Calculated properties

Task: estimate the rev-vdW-DF2 result for solid Ni(C12H28NP2Te)2 (C12H28NP2Te has SMILES CC(C)P(N=P([Te-])(C(C)C)C(C)C)C(C)C) (molecular solid, P-1, 1 f.u. per primitive cell) (remark: this method missed its lab check on differences between like compounds; probably too high, as the crystal has no thermal expansion or disorder).
Answer: solid-to-vapor entropy change at 1 bar and 298 K 305 J/(mol K)

Q: What does rev-vdW-DF2 give for InBr3 sublimation (layered, space group C2/m, Z = 2 per primitive cell) (remark: this method missed its lab check on differences between like compounds; probably too high, as the crystal has no thermal expansion or disorder; the volume may be wrong, to judge by measurements)?
A: The solid-to-vapor entropy change at 1 bar and 298 K is 196 J/(mol K).

Q: What does rev-vdW-DF2 give for solid Al(PMe3)Cl3 (molecular solid, P21/m, 2 f.u. per primitive cell) (remark: this method missed its lab check on differences between like compounds; probably too high, as the crystal has no thermal expansion or disorder)?
A: The solid-to-vapor entropy change at 1 bar and 298 K is 204 J/(mol K).

Task: estimate the rev-vdW-DF2 result for the sublimation 1/2 Cu2(C10H19N2)2(s) → CuC10H19N2(g) (C10H19N2 has SMILES CC(C)(C)N=C1CCC(C)(C)[N-]1) (molecular solid, P21/c, 2 f.u. per primitive cell) (remark: this method missed its lab check on differences between like compounds; probably too high, as the crystal has no thermal expansion or disorder; a very soft mode may overstate the entropy and pressure).
Answer: solid-to-vapor entropy change at 1 bar and 298 K 236 J/(mol K)

Task: estimate the rev-vdW-DF2 result for solid Cu2(C6H10)2(C2O4) (C6H10 has SMILES CCC#CCC, C2O4 has SMILES O=C([O-])C(=O)[O-]) (molecular solid, P21/c, 2 f.u. per primitive cell) (remark: this method missed its lab check on differences between like compounds; probably too high, as the crystal has no thermal expansion or disorder).
Answer: solid-to-vapor entropy change at 1 bar and 298 K 303 J/(mol K)

Q: What does rev-vdW-DF2 give for MoOF4 sublimation (chain structure, P21/c, Z = 8 (primitive cell)) (remark: this method missed its lab check on differences between like compounds; probably too high, as the crystal has no thermal expansion or disorder)?
A: The solid-to-vapor entropy change at 1 bar and 298 K is 178 J/(mol K).

Task: estimate the rev-vdW-DF2 result for solid Zr(C4H9Se)2(C5H5)2 (C4H9Se has SMILES CC(C)(C)[Se-]) (molecular crystal, space group P41212, 4 formula units per primitive cell) (remark: this method missed its lab check on differences between like compounds; probably too high, as the crystal has no thermal expansion or disorder).
Answer: solid-to-vapor entropy change at 1 bar and 298 K 240 J/(mol K)

Task: estimate the rev-vdW-DF2 result for solid Ni(C5H5)2 (molecular crystal, space group P21/c, 2 formula units per primitive cell, an ordered model of a disordered crystal) (remark: this method missed its lab check on differences between like compounds; probably too high, as the crystal has no thermal expansion or disorder).
Answer: solid-to-vapor entropy change at 1 bar and 298 K 180 J/(mol K)

Task: estimate the rev-vdW-DF2 result for crystalline Ga(NH3)Cl3 (molecular crystal, space group Pbca, 8 formula units per primitive cell, hypothetical packing copied from the Al analogue) (remark: this method missed its lab check on differences between like compounds; probably too high, as the crystal has no thermal expansion or disorder; a free molecule has an imaginary mode).
Answer: solid-to-vapor entropy change at 1 bar and 298 K 189 J/(mol K)

Task: estimate the rev-vdW-DF2 result for Ga(C7H13N)Cl2H (solid, SMILES for C7H13N: C1CN2CCC1CC2) (molecular crystal, space group Pbcm, 4 formula units per primitive cell) (remark: this method missed its lab check on differences between like compounds; probably too high, as the crystal has no thermal expansion or disorder).
Answer: solid-to-vapor entropy change at 1 bar and 298 K 192 J/(mol K)

Task: estimate the rev-vdW-DF2 result for the sublimation of 1/2 In2I6(s) to InI3(g) (molecular crystal, SG P21/c, 2 f.u./primitive cell, hypothetical packing modeled on the Ga analog) (remark: this method missed its lab check on differences between like compounds; probably too high, as the crystal has no thermal expansion or disorder; the real compound may be bridged, and far less volatile).
Answer: solid-to-vapor entropy change at 1 bar and 298 K 177 J/(mol K)

Q: What does rev-vdW-DF2 give for solid Si8H8O12 (SMILES O1[SiH]2O[SiH]3O[SiH]4O[SiH]1O[SiH]1O[SiH](O2)O[SiH](O3)O[SiH](O4)O1) (molecular solid, R-3, 1 f.u. per primitive cell) (remark: this method missed its lab check on differences between like compounds; probably too high, as the crystal has no thermal expansion or disorder)?
A: The solid-to-vapor entropy change at 1 bar and 298 K is 200 J/(mol K).

Task: estimate the rev-vdW-DF2 result for solid B3N3H6 (SMILES B1NBNBN1) (molecules packed in space group P43212, Z(primitive) = 4) (remark: this method missed its lab check on differences between like compounds; probably too high, as the crystal has no thermal expansion or disorder).
Answer: solid-to-vapor entropy change at 1 bar and 298 K 158 J/(mol K)

Q: What does rev-vdW-DF2 give for solid Cu(C7H11N2)(C5H12Si) (C7H11N2 has SMILES CC([NH-])=CC1=NCCC1, C5H12Si has SMILES C=C[Si](C)(C)C) (molecular solid, P21/c, 4 f.u. per primitive cell) (remark: this method missed its lab check on differences between like compounds; probably too high, as the crystal has no thermal expansion or disorder)?
A: The solid-to-vapor entropy change at 1 bar and 298 K is 240 J/(mol K).

Q: What does rev-vdW-DF2 give for solid Sn(C10H22Se2)Cl4 (C10H22Se2 has SMILES CCCC[Se]CC[Se]CCCC) (molecular solid, C2/c, 2 f.u. per primitive cell) (remark: this method missed its lab check on differences between like compounds; probably too high, as the crystal has no thermal expansion or disorder)?
A: The solid-to-vapor entropy change at 1 bar and 298 K is 260 J/(mol K).

Q: What does rev-vdW-DF2 give for the sublimation 2 CrO2F2(s) → Cr2F4O4(g) (layered structure, space group P21/c, 4 formula units per primitive cell) (remark: this method missed its lab check on differences between like compounds; probably too high, as the crystal has no thermal expansion or disorder; the volume may be wrong, to judge by measurements; the crystal's bond lengths may be wrong, to judge by measurements)?
A: The solid-to-vapor entropy change at 1 bar and 298 K is 176 J/(mol K).